{"compound": "cubic CdS(100)/hexagonal YCuO2(11-20)", "method": "r2SCAN+rVV10", "ideal work of separation (W_sep) [J m-2]": 1.01, "smallest cross-interface atomic separation [Å]": 2.25, "interfacial dipole [eV]": 1.35}